First-principles data

crystal, symmetry, case, functional, energy difference ΔE with respect to the unstrained lattice [meV atom⁻¹], ⟨σ_∥⟩ (tension positive) [GPa]
Y4Hf3, I4/mmm, under biaxial strain of +3% in the (001) plane, PET-OMat-S (machine-learned potential), 8.624, 1.621